crystal & symmetry & system & method & remark & result \\
\hline
Mn3O4(OH)2 & Cm & - & r²SCAN+U & - & calculated minimum direct energy gap 0.40 eV \\
orthorhombic Hf$_3$Ir$_3$PbBi$_2$ & Imm2 & - & r2SCAN & - & total magnetic moment per atom 0.00 μ_B/atom \\
monoclinic PSI$_3$ & P2$_1$/m & - & optB86b-vdW & - & ρ$_{calc}$ 3.76 g/cm^3; formation energy with respect to competing phases 58 meV/atom \\
orthorhombic UGe$_2$ & Cmmm & - & r2SCAN & - & ρ$_{calc}$ 9.99 g/cm^3; formation energy with respect to competing phases -35 meV/atom; cohesive energy 4.81 eV per atom; DOS at E$_F$ 0.54 per eV per atom \\
Mg2NiCo2O5 & P-1 & element: Co & PBEsol+U+V (U and V by linear response) & - & PBEsol+U+V max. site moment 2.62 Bohr magnetons \\
rhombohedral LaRhH$_6$ & R$\bar{3}$m & - & r2SCAN & - & total magnetic moment per atom 0.00 μ_B/atom \\
rhombohedral Na$_4$BaP$_2$ & R$\bar{3}$m & gap: HSE06, wavelength: 589, thickness: 500 & r²SCAN with independent particles and HSE06's gap, at long wavelengths & - & independent-particle refractive index in the long-wavelength limit 2.64; static birefringence Δn (IPA) 0.124 \\
monoclinic LiSr$_2$Fe$_2$N$_3$ & C2/c & - & PBE & - & total magnetic moment per atom 0.00 μ_B/atom \\
monoclinic Ba$_5$Lu$_2$Hf$_5$O$_{18}$ & Pm & - & HSE06 & - & total magnetic moment per atom 0.00 μ_B/atom \\
UPtGe & R3m & - & r2SCAN & the magnetic order is undecided & maximum magnetic moment on an individual atom 1.91 Bohr magnetons; saturation magnetic polarisation J$_s$ 0.35 T; unsigned degree of spin polarisation at E$_F$ 94 %; ferromagnetic stabilization energy relative to the lowest competing magnetic order 4 meV per magnetic atom \\
hexagonal LiEuF$_3$ & P6$_3$/m & - & HSE06 & - & maximum magnetic moment on an individual atom 6.80 Bohr magnetons; saturation magnetic polarisation J$_s$ 1.39 T; ferromagnetic stabilization energy relative to the lowest competing magnetic order 0.0 meV per magnetic atom \\
rhombohedral TiVCl$_6$ & R3 & - & r²SCAN+U & - & ρ$_{calc}$ 2.78 g/cm^3; formation energy with respect to competing phases 50 meV/atom \\